Calculated properties

r²SCAN gives monoclinic copper magnesium indium sulfide (Cu2MgIn2S5) (Cm) a magnetic moment of 0.00 μB/atom. r²SCAN gives tetragonal gold aluminum tin telluride (AuAlSnTe4) (I-4) a magnetic moment of 0.00 μB/atom. r²SCAN gives tetragonal copper nickel oxide (CuNi6O12) (I-4m2) a magnetic moment of 0.05 μB/atom. r²SCAN gives K2InGaSn4 (I-42d) a magnetic moment of 0.00 μB/atom. GGA-PBEsol predicts that hexagonal Y-Hg compound YHg2 (P-62m) has a magnetic moment of 0.00 μB/atom. r²SCAN predicts that rhombohedral Dy-Ga compound DyGa3 (R-3m) (remark: 4f moments left out) has a magnetic moment of 0.00 μB/atom. r²SCAN gives Pd5SbTe4 (R-3m) a magnetic moment of 0.00 μB/atom. r²SCAN gives hexagonal nickel gallium silicide (Ni3Ga2Si) (P6/mmm) a magnetic moment of 0.00 μB/atom. r2SCAN+rVV10 gives triclinic Cs4Zn2SnGeTe8 (P-1) a magnetic moment of 0.00 μB/atom. r²SCAN gives Cu3Zn2Ga (P-3m1) a magnetic moment of 0.00 μB/atom. r2SCAN+rVV10 predicts that orthorhombic strontium indium arsenide (Sr3InAs3) (Pnma) has a magnetic moment of 0.00 μB/atom. HSE predicts that cubic cesium protactinium oxide (CsPaO3) (Pm-3m) has a magnetic moment of 0.00 μB/atom. r2SCAN+rVV10 predicts that SbTe (P-3m1) has a magnetic moment of 0.00 μB/atom. r2SCAN+U+rVV10 gives rock-salt MgS (Fm-3m) a magnetic moment of 0.00 μB/atom. r2SCAN+rVV10 gives tetragonal Mg-Ga-Al compound MgGaAl2 (P4/mmm) a magnetic moment of 0.00 μB/atom. r²SCAN predicts that monoclinic titanium niobium vanadium oxide (TiNbVO6) (C2/m) has a magnetic moment of 0.00 μB/atom.